First-principles data

When CoPt3Ni2Si3 in Imm2 (+1% uniaxial strain along [001]) is calculated with DFT (PBEsol), the density of states within about 0.2 eV of the Fermi level is 0.703 states/eV per atom, the energy relative to the unstrained cell is 0.862 meV/atom and the uniaxial stress, positive in tension is 1.920 GPa. When Pt3IrGe4 in C2/m is calculated with hybrid DFT (HSE06), the density of states within about 0.2 eV of the Fermi level is 0.260 states/eV per atom. When AuZn2Pb in P4/mmm (with the lattice vectors of AuZn2Ga) is calculated with DFT (PBEsol), the density of states within about 0.2 eV of the Fermi level is 0.305 states/eV per atom and the mean Fermi velocity is 10.30 10⁵ m/s. When IrCu3Al4 in Cmmm is calculated with DFT-LDA, the density of states within about 0.2 eV of the Fermi level is 0.231 states/eV per atom. When L12 uranium trialuminide (ε = +2.25% along [001], all other strain components zero) is calculated with hybrid DFT (HSE06) (remark: not the ground state), the density of states within about 0.2 eV of the Fermi level is 0.385 states/eV per atom, the spin polarisation near the Fermi level is -0.48 %, the largest spin moment on one atom is 2.399 μB, the energy relative to the unstrained cell is 5.241 meV/atom and the uniaxial stress, positive in tension is 3.629 GPa. When Y2Co2CIn2 in C2/m (at 10 GPa) is calculated with MGGAC, the density of states within about 0.2 eV of the Fermi level is 0.567 states/eV per atom. We ran SCAN on SiSn in P63/mmc and found that its density of states within about 0.2 eV of the Fermi level is 0.480 states/eV per atom and its mean Fermi velocity is 11.05 10⁵ m/s. When Sc2FeZn4Ge2 in I4/mmm (with the lattice vectors of Sc2FeAl4Ge2) is calculated with GAM, the density of states within about 0.2 eV of the Fermi level is 0.596 states/eV per atom, the spin polarisation near the Fermi level is -40.62 % and the largest spin moment on one atom is 2.604 μB. We ran DFT (PBEsol) on Hf4CrAlN2 in P-6m2 (remark: doubtful) and found that its density of states within about 0.2 eV of the Fermi level is 1.024 states/eV per atom. We ran DFT (PBEsol) on TaMo2 in Fd-3m (with the lattice vectors of TaV2) and found that its density of states within about 0.2 eV of the Fermi level is 1.107 states/eV per atom, its shear modulus (Hill average) is 68.17 GPa, its Young's modulus (Hill average) is 193.8 GPa, its elastic constant C11 is 477.6 GPa, its elastic constant C12 is 374.8 GPa and its elastic constant C44 is 82.33 GPa. We ran DFT (r2SCAN) on V3Al2C2N3 in R3m ((10-10)-plane biaxial strain: -3%, cell clamped out of plane) and found that its density of states within about 0.2 eV of the Fermi level is 0.347 states/eV per atom, its energy relative to the unstrained cell is 39.31 meV/atom and its mean in-plane stress, positive in tension is -25.64 GPa. When carbon dioxide in Fm-3m is calculated with vdW-DF-cx, the density of states within about 0.2 eV of the Fermi level is 0.680 states/eV per atom, the mean Fermi velocity is 3.970 10⁵ m/s and the energy relative to the Pa-3 structure is 3225 meV/atom.